Calculated properties

The reaction BuPO3H2 → O2P(OH)Bu* + H* (by O-H scission, opening one of the surface's Si-O bonds; BuPO3H2 = butylphosphonic acid) on amorphous SiO2 with 4.1 OH per nm² (1.45 nm² cell, gas at 10 Pa) was studied in transition-state theory on optB88-vdW//r²SCAN+rVV10 (remark: r2SCAN+rVV10 missed its lab check on sticking probabilities; an unconfirmed saddle; one patch of a glass that a learned potential made; the slab has a lower form; with estimated vibrations), where its log10(k/s⁻¹) from the adsorbed state at 250 °C equals 8.1.
Within transition-state theory on rev-vdW-DF2//r²SCAN+rVV10, the reaction [C7H5O2]* + MoCl5 → Cl* + [C7H5O2]MoCl4 at a full inhibitor layer of benzoic acid (bound by PhCOOH + NH2* → C7H5O2* + NH3; 4.3 per nm²) on a-Si3N4 with an areal density of 4.3 per nm² for NH2 and 4.3 per nm² for NH (1.16 nm² cell, gas at 10 Pa) (remark: not checked against measurements; from a constrained structure, not a true saddle; its edge-sharing tetrahedra may be unusually reactive; one patch of a glass that a learned potential made; the slab has a lower form; with estimated vibrations) is found to have a log10(k/s⁻¹) from the adsorbed state at 400 °C of -21.0.
Within transition-state theory on rev-vdW-DF2//r²SCAN+rVV10, the reaction Hf(NEtMe)4 → Hf(NEtMe)3* + NEtMe* (Hf(NEtMe)4 = tetrakis(ethylmethylamido)hafnium) at a full inhibitor layer of 3-hexyne (bound by hexyne → C6H9* + ½ H2; 3.4 per nm²) on clean W(110) (1.48 nm² cell, gas at 10 Pa) (remark: not checked against measurements; from a constrained structure, not a true saddle; with estimated vibrations) is found to have a log10(k/s⁻¹) from the adsorbed state at 250 °C of -45.2.
Within transition-state theory on optB88-vdW//r²SCAN+rVV10, the reaction [C6H5N]H* + AlMe3 → [C6H5N]AlMe2* + CH4 (AlMe3 = trimethylaluminium) at a full inhibitor layer of aniline (bound by aniline + OH* → C6H6N* + H2O; 4.5 per nm²) on non-crystalline Al2O3 with 7.2 surface OH groups per square nanometer (1.11 nm² cell, gas at 10 Pa) (remark: not checked against measurements; one patch of a glass that a learned potential made; the slab has a lower form; with estimated vibrations) is found to have a log10(k/s⁻¹) from the adsorbed state at 250 °C of -7.5.
Within transition-state theory on ωB97M-V//r²SCAN+rVV10, the reaction Hf(OiPr)4 → Hf(OiPr)3* + OiPr* (Hf(OiPr)4 = tetraisopropoxohafnium) on amorphous WO3 with 4.1 OH per nm² (a model of tungsten's native oxide) (1.46 nm² cell, gas at 10 Pa) (remark: r2SCAN+rVV10 missed its lab check on sticking probabilities; one patch of a glass that a learned potential made; with estimated vibrations) is found to have a log10(k/s⁻¹) from the adsorbed state at 250 °C of 2.5.
Within transition-state theory on HSE06-D3(BJ)//r²SCAN+rVV10, the reaction O-H* + Ru(tmm)(CO)3 → O-Ru(CO)3(tmm·H)* (Ru(tmm)(CO)3 = tricarbonyl(trimethylenemethane)ruthenium) on 4H-SiC(0001), with one OH on each top Si atom (0.98 nm² cell, gas at 10 Pa) (remark: r2SCAN+rVV10 missed its lab check on sticking probabilities; on the hexagonally stacked one of this polytype's two terraces; with estimated vibrations) is found to have a log10(k/s⁻¹) from the adsorbed state at 250 °C of -5.8.
The reaction [C2H3O2]* + HfCp(NMe2)3 → NMe2* + [C2H3O2]Hf(C5H5)(NMe2)2* (HfCp(NMe2)3 = (cyclopentadienyl)tris(dimethylamido)hafnium) at a full inhibitor layer of acetic acid (bound by AcOH + OH* → C2H3O2* + H2O; 6.7 per nm²), less one molecule per cell, on amorphous HfO2 with 6.7 OH per nm² (1.19 nm² cell, gas at 10 Pa) was studied in transition-state theory on rev-vdW-DF2//r²SCAN+rVV10 (remark: not checked against measurements; one patch of a glass that a learned potential made; with estimated vibrations), where its log10(k/s⁻¹) from the adsorbed state at 250 °C equals -17.8.
Within transition-state theory on rev-vdW-DF2//r²SCAN+rVV10, the reaction CoCp2 → CoC5H5* + C5H5* (CoCp2 = bis(cyclopentadienyl)cobalt) on clean Cu(111) (0.88 nm² cell, gas at 10 Pa) (remark: this method missed its lab check on sticking probabilities; a higher saddle may lie on the way; with estimated vibrations) is found to have a log10(k/s⁻¹) from the adsorbed state at 250 °C of -3.6.
Within transition-state theory on rev-vdW-DF2//r²SCAN+rVV10, the reaction Ru(tmm)(CO)3 → Ru(tmm)(CO)2* + CO* (Ru(tmm)(CO)3 = tricarbonyl(trimethylenemethane)ruthenium) at a full inhibitor layer of thiophene (bound by thiophene → C4H4S*; 2.5 per nm²), less one molecule per cell, on clean Ru(0001) (1.57 nm² cell, gas at 10 Pa) (remark: not checked against measurements; from a constrained structure, not a true saddle; the inhibitors move aside, over an unknown barrier; the top may be a constrained point on the way into the layer; with estimated vibrations) is found to have a log10(k/s⁻¹) from the adsorbed state at 250 °C of 7.6.
The reaction C5H13O2Si* + H2 → C5H14O2Si + H* at a full inhibitor layer of trimethoxy(propyl)silane (bound by Si(nPr)(OMe)3 + H* → SiC5H13O2* + CH4O; 2.0 per nm²) on amorphous TiO2 with 4.1 OH per nm² (1.46 nm² cell, gas at 10 Pa) was studied in transition-state theory on optB88-vdW//r²SCAN+rVV10 (remark: r2SCAN+rVV10 missed its lab check on layers' densities and losses; one patch of a glass that a learned potential made), where its log10(k/s⁻¹) from the adsorbed state at 250 °C equals -10.3.
The reaction Ru(EtCp)(dmpd) → Ru(dmpd)* + EtCp* (Ru(EtCp)(dmpd) = (2,4-dimethylpentadienyl)(ethylcyclopentadienyl)ruthenium) at a full inhibitor layer of butylphosphonic acid (bound by BuPO3H2 → PC4H10O3* + ½ H2; 5.6 per nm²), less one molecule per cell, on pristine TiN(100) (1.78 nm² cell, gas at 10 Pa) was studied in transition-state theory on optB88-vdW//r²SCAN+rVV10 (remark: not checked against measurements; a surface atom is drawn up, over an unknown barrier; from a constrained structure, not a true saddle; its electronic state is in doubt; the top may be a constrained point on the way into the layer; with estimated vibrations), where its log10(k/s⁻¹) from the adsorbed state at 250 °C equals -67.8.
The reaction Mo(CO)5* + H2 → Mo(CO)4(H2)* + CO on amorphous MoO3 with 4.1 OH per nm² (a model of molybdenum's native oxide), carrying the product of Mo(CO)6 → Mo(CO)5* + CO (1.46 nm² cell, gas at 10 Pa) was studied in transition-state theory on optB88-vdW//r²SCAN+rVV10 (remark: not checked against measurements; from a constrained structure, not a true saddle; one patch of a glass that a learned potential made; the precursor's own reaction is doubtful; with estimated vibrations), where its log10(k/s⁻¹) from the adsorbed state at 250 °C equals -1.5.